TASK predicts that oxygen vacancy near the a-Al₂O₃/a-InGaZnO₄ interface (site in the amorphous InGaZnO₄ film, 1.5 Å off interface 1, bonds to 1 gallium and 2 indium) (remark: one site in one model; a metastable level in HSE06; the glass itself may hold the carrier; the carrier is trapped on other atoms nearby; the same calculation in HSE06 missed its lab check) has a transition level above valence band of amorphous InGaZnO4 (+1/0) of 1.93 eV. HSE predicts that V_O with NH added, near the amorphous SiO₂/amorphous InGaZnO₄ interface (in the amorphous InGaZnO₄, 3.3 Å away from interface 1) (remark: one site in one model; one charge is only metastable; the glass itself may hold the carrier; the passivant doesn't stay bonded at the defect; includes a wider rearrangement of the stack; an unsure charge correction; this method missed its lab check) has a transition level above valence band of amorphous InGaZnO4 (+2/+1) of 2.68 eV.